GFN1-xTB (tight binding) run on ZrSi5N8 in Pm, #6 finished: directionally averaged hole effective mass (harmonic mean) = 2.101 m_e, G_Hill = 52.44 GPa, VRH Young's modulus = 141.2 GPa, VRH Poisson's ratio = 0.346, aggregate compressional wave velocity V_P = 8.111 km/s